Simulation summary

With r2SCAN, we obtain for Ta3H2 in C2/m an enthalpy of formation of -0.20 eV per atom.
With r2SCAN, we obtain for Sr4Mg3Zn2 in C2/m a volume-specific absorption cross-section σ_abs/V of a small sphere in H₂O (400–700 nm) of 36 μm²/μm³ and a volume-specific absorption cross-section σ_abs/V of a small sphere in H₂O (700–1350 nm) of 4.8 μm²/μm³.
Calculations on CuNi2Mn3(PO4)6 in P1 with r2SCAN+U yield a mean Bader charge on copper atoms of 1.42 e, a mean Bader charge on nickel atoms of 1.46 e, a mean Bader charge on manganese atoms of 2.14 e, a mean Bader charge on phosphorus atoms of 3.90 e and a mean Bader charge on oxygen atoms of -1.42 e.
With r2SCAN+rVV10, we obtain for Rb4Au2SbP in Amm2 an energy above the convex hull of 4 meV atom⁻¹, a cohesion energy of 2.72 eV per atom, a volumetric mass density of 5.48 g cm⁻³ and a ΔE_f with SOC of -0.558 eV per atom.
Calculations on CsNpSe2 in P63/mmc with r2SCAN+rVV10 yield a centroid of the occupied Se 4p PDOS (E_VBM = 0) of -2.86 eV.
Calculations on Ba4Re2O9(BO3) in Cm with r2SCAN shifted to the HSE06 gap yield a static refractive index n(0) of 2.08, a high-frequency dielectric constant of 4.34, an index of refraction n for 589 nm light of 2.19, a birefringence in the long-wavelength limit of 0.069, a 589 nm birefringence of 0.148 and a direct-transition absorption onset at α = 1 × 10⁴ cm⁻¹ of 1.71 eV.
Calculations on PdTi3Se6 in R-3 with r2SCAN yield a volume-specific absorption cross-section σ_abs/V of a small sphere in H₂O (400–700 nm) of 16 μm²/μm³ and a volume-specific absorption cross-section σ_abs/V of a small sphere in H₂O (700–1350 nm) of 7.4 μm²/μm³.
Calculations on Pt5TlAs in P4/mmm with r2SCAN yield a partial DOS of Pt 5d states at E_F per eV and Pt atom of 0.15, a partial DOS of Tl 6s states at E_F per eV and Tl atom of 0.046, a partial DOS of Tl 6p states at E_F per eV and Tl atom of 0.11, a partial DOS of As 4s states at E_F per eV and As atom of 0.034 and a partial DOS of As 4p states at E_F per eV and As atom of 0.085.